Simulation summary

DFT-PBEsol gives Hf2Sn (space group I4/mmm) (remark: without LO-TO splitting) an ω_max(Γ) of 152 cm-1.
hybrid DFT (HSE06) predicts that Ta2CrCo (space group I4/mmm) has an average DOS within approximately ±0.4 eV of the Fermi level of 0.439 states/eV per atom, a spin polarisation near the Fermi level of 51.34 % and a largest local magnetic moment (spin contribution) of 1.741 μB.
optB88-vdW predicts that beta-tungsten monoboride (space group Cmcm) (+1% [001] uniaxial strain) has an average DOS within approximately ±0.2 eV of the Fermi level of 0.402 states/eV per atom, a mean Fermi speed of 6.535 10⁵ m/s, a total energy per atom referenced to zero strain of 1.170 meV atom⁻¹ and a uniaxial stress σ (positive in tension) of 3.655 GPa.
DFT (LDA) predicts that monoclinic Ge2S3Se (space group Pm) has a volume per atom of 19.3 A^3/atom.
DFT (r2SCAN) gives chalcopyrite cadmium silicon phosphide (biaxially strained by -1% in the (100) plane) a static relative permittivity of 12.1.
revM06 gives ZnGeS2 (space group P3m1) a calculated band gap of 3.42 eV.
PET-OMat-S (machine-learned potential) gives tetragonal Ta7NbPt4 (space group I4mm) a ΔHf of -0.43 eV atom⁻¹.
hybrid DFT (HSE06) predicts that monoclinic CsBr2 (space group C2/m) has a calculated band gap of 3.23 eV.
DFT (r2SCAN) predicts that rhombohedral Mg2SeTe (space group R-3m) (+1% [1-100] uniaxial strain) has a unit cell dimension a of 4.065 Å, a cell parameter along the c axis of 19.75 Å, a density of 4.526 g/cm3, an avg. NN distance rNN of 2.823 Å, a minimum first-shell coordination distance d_min of Se of 2.790 Å and a longest center-to-vertex distance in the Se coordination polyhedron of 2.818 Å.
DFT (r2SCAN) gives Nb3Al5As (space group C2) a density of 5.491 g/cm3, an avg. NN distance rNN of 2.687 Å, a unit cell dimension a of 4.999 Å, a b-axis length of 8.683 Å, a cell parameter along the c axis of 6.853 Å and a conventional unit cell angle β of 96.60 deg.
DFT (r2SCAN) gives orthorhombic Cu5Ga (space group Cmmm) (biaxially strained by -1% in the (001) plane) a volume per atom of 11.8 A^3/atom.
PET-OMat-S (machine-learned potential) predicts that In3GaAsBi3 (space group R3m) (remark: without LO-TO splitting) has an ω_max(Γ) of 187 cm-1.
DFT-PBEsol predicts that rhombohedral CaMnF6 (space group R-3) (-4.5% [0001] uniaxial strain) has a largest local magnetic moment (spin contribution) of 2.476 μB, a total energy per atom referenced to zero strain of 2.594 meV atom⁻¹ and a uniaxial stress σ (positive in tension) of -1.105 GPa.
DFT-PBEsol gives MgGeN2 (space group R-3m) (+1.5% biaxial strain in the (10-10) plane) a lowest optical phonon frequency at Γ (imaginary shown as negative) of 192.0 cm-1, an average κL at 300 K of 14.76 W m⁻¹ K⁻¹, a 300 K lattice thermal conductivity (LTC) transverse to the c axis of 16.59 W m⁻¹ K⁻¹, a lattice contribution to the c-axis thermal conductivity at 300 K of 11.10 W m⁻¹ K⁻¹ and an average lattice thermal conductivity of the isotopically pure crystal at 300 K of 15.40 W m⁻¹ K⁻¹.
PET-OMAD-S (machine-learned potential) gives zinc-blende MgSe (space group F-43m) (-1.2% biaxial strain in the (111) plane) a volume per atom of 25.8 A^3/atom.
TM predicts that MgGa2SnAs4 (space group I-42m) has a ΔHf of -0.28 eV atom⁻¹.